unimolecular decomposition of AlHBr<sub>2</sub>(g) to AlBr<sub>2</sub>(g) and H(g); r2SCAN-D4//ωB97X-D3(BJ) (remark: not checked against measurements); bond dissociation energy at 0 K: 3.31 eV
single Bi adatom on monolayer h-BN, unreacted with the surface; r2SCAN+rVV10 (remark: this method missed its lab check); binding energy against the free atom (positive if bound): 0.18 eV
F⁻ attack on a Ge(OH)F<sub>2</sub>-OGe(OH)<sub>3</sub> cluster representing GeO<sub>2</sub> with Ge–O bond rupture in aqueous medium, 3 additional explicit water molecules, 1 M etchant, associative pathway, not the lowest path found; PBE0-D3(BJ)/SMD//B3LYP-D4 (remark: this method missed its lab check); Gibbs energy barrier at 25 °C (largest rise from the reactants or any minimum reached first): 38.2 kJ/mol
amorphous SiO2 with 4.1 OH per nm², band of the O-H stretch of hydrogen-bonded OH bonded to Si (the 3rd highest in wavenumber of 3 such; one mode per cell) at the reacting site before the step O-H* + O-Hf(C5H5)(NMe2)2* → (O)2Hf(C5H5)(NMe2)* + HNMe2 (earlier: HfCp(NMe2)3 binds at O-H and loses NMe2 as HNMe2), 1.5 nm² cell; r2SCAN+rVV10 (remark: such values missed their lab check in r2SCAN+rVV10; one small patch, and a learned potential made the glass); harmonic wavenumber: 3025 cm-1; harmonic wavenumber with D in place of H: 2213 cm-1
amorphous InGaZnO4 of low density (4.75 g/cm³), O atom (bonded to 1 Ga and 2 Zn at 1.83 to 1.97 Å), defect-free, quenched sample 3; HSE06 on r2SCAN geometries (remark: such values missed their lab check; a learned potential made the glass); quadrupole coupling C_Q of ¹⁷O: 5.44 MHz
reaction SiCH3* + H* → CH4* + Si* on Si-terminated MnP-type RhSi(011) (axes b < a < c); harmonic transition-state theory on r2SCAN+rVV10//rev-vdW-DF2 (remark: the same calculation in rev-vdW-DF2 missed its lab check on barriers); log10 of the forward rate constant in s⁻¹ (200 °C, per site at unit coverages): -7.2; log10 of the forward rate constant in s⁻¹ (300 °C, per site at unit coverages): -3.7; log10 of the forward rate constant in s⁻¹ (400 °C, per site at unit coverages): -1.3; log10 of the backward rate constant in s⁻¹ (300 °C, per site at unit coverages): -3.3
(0001) surface of β-Si<sub>3</sub>N<sub>4</sub> with NH<sub>2</sub> and NH coverages of 6.0 and 6.0 nm⁻², N atom (in C4H12NSi; bonded to 2 C and Si) of the adsorbed product of the step N-H* + SiH2(NEt2)2 → N-SiH2(NEt2)* + HNEt2, 0.67 nm⁻² coverage; r2SCAN+rVV10 (remark: the product may have lower forms); bond length N-C: 1.46 Å; bond length N-Si: 1.73 Å; height above the adsorbate-free surface's top heavy atom: 2.3 Å
CH<sub>2</sub>CCH<sub>2</sub>/Co(0001); rev-vdW-DF2 (remark: the program warned about an electronic state); zero-point energy change on adsorption: 0.01 eV; net Bader charge on the adsorbate: -0.58 e; work function change on adsorption (one adsorbate per 0.85 nm²): -0.54 eV; highest harmonic wavenumber of the adsorbate: 3035 cm-1